Task: estimate the ωB97M-V/SMD//B3LYP-D4 result for the first intermediate in the aqueous cleavage of the Si-H bond of SiH(SiH3)F-H (a cluster model of silicon) by OH⁻ (3 further explicit waters, etchant at 1 mol/L, associative path; at this point: adduct).
Answer: Si–H(leaving group) Wiberg bond index 0.90, central Si atomic charge (IAO) 0.92 e, intrinsic atomic orbital (IAO) charge of the departing hydrogen -0.20 e and Wiberg bond index (WBI) for the new Si-O bond 0.52

Q: What does ωB97M-V/SMD//B3LYP-D4 give for the second transition state in the aqueous oxidation of the Si-H bond of Si(SiH3)2F-H (a cluster model of silicon) by H2O2 with NH3 (3 further explicit waters, etchant at 1 mol/L, its parts already together, multistep oxidation; at this point: H-O forms, Si-H breaks and O-O breaks) (remark: probably too high, as this functional overestimates saddles with a long O-O bond)?
A: The Si–H(leaving group) Wiberg bond index is 0.53, the central Si atomic charge (IAO) is 0.91 e and the intrinsic atomic orbital (IAO) charge of the departing hydrogen is -0.16 e.

Task: estimate the ωB97M-V/SMD//B3LYP-D4 result for the intermediate in the aqueous oxidation of the Si-H bond of Si(OH)3-H by peracetic acid with HF (3 further explicit waters, etchant at 1 mol/L, its parts already together, multistep oxidation; at this point: adduct).
Answer: Si–H(leaving group) Wiberg bond index 0.79, central Si atomic charge (IAO) 1.64 e and intrinsic atomic orbital (IAO) charge of the departing hydrogen -0.24 e

Q: What does ωB97M-V/SMD//B3LYP-D4 give for the intermediate in the aqueous cleavage of the Si-H bond of Si(OSiH3)(SiH3)2-H (a cluster model of silicon's native oxide) by HF2⁻ with NH4⁺ (3 further explicit waters, etchant at 1 mol/L, its parts already together, associative path; at this point: adduct)?
A: The Si–H(leaving group) Wiberg bond index is 0.91, the central Si atomic charge (IAO) is 0.69 e, the intrinsic atomic orbital (IAO) charge of the departing hydrogen is -0.16 e and the Wiberg bond index (WBI) for the new Si-F bond is 0.34.

Task: estimate the ωB97M-V/SMD//B3LYP-D4 result for the intermediate in the aqueous cleavage of the Si-H bond of Si(SiH3)2F-H (a cluster model of silicon) by OH⁻ with N(CH3)4⁺ (3 further explicit waters, etchant at 1 mol/L, its parts already together, associative path; at this point: adduct).
Answer: Si–H(leaving group) Wiberg bond index 0.93, central Si atomic charge (IAO) 0.71 e, intrinsic atomic orbital (IAO) charge of the departing hydrogen -0.15 e and Wiberg bond index (WBI) for the new Si-O bond 0.65

Q: What does ωB97M-V/SMD//B3LYP-D4 give for the third transition state in the aqueous cleavage of the Si-H bond of SiH2(NH2)-H (a cluster model of hydrogen-rich nitride or polysilazane) by OH⁻ (3 further explicit waters, etchant at 1 mol/L, associative path; at this point: Si-O forms)?
A: The Si–H(leaving group) Wiberg bond index is 0.84, the central Si atomic charge (IAO) is 1.00 e, the intrinsic atomic orbital (IAO) charge of the departing hydrogen is -0.24 e and the Si-O WBO (bond being formed) is 0.14.

Q: What does ωB97M-V/SMD//B3LYP-D4 give for the first transition state in the aqueous cleavage of the Si-H bond of Si(SiH3)2(OH)-H (a cluster model of silicon) by HF2⁻ with NH4⁺ (3 further explicit waters, etchant at 1 mol/L, its parts already together, associative path; at this point: Si-F forms and 2 H transfers)?
A: The Si–H(leaving group) Wiberg bond index is 0.86, the central Si atomic charge (IAO) is 0.71 e, the intrinsic atomic orbital (IAO) charge of the departing hydrogen is -0.22 e and the Si-F WBO (bond being formed) is 0.15.

Task: estimate the ωB97M-V/SMD//B3LYP-D4 result for the intermediate in the aqueous oxidation of the Si-H bond of SiH(SiH3)2-H (a cluster model of silicon) by H2O2 (4 further explicit waters, etchant at 1 mol/L, multistep oxidation; at this point: adduct).
Answer: Si–H(leaving group) Wiberg bond index 0.91, central Si atomic charge (IAO) 0.31 e, intrinsic atomic orbital (IAO) charge of the departing hydrogen -0.14 e and Wiberg bond index (WBI) for the new Si-O bond 0.22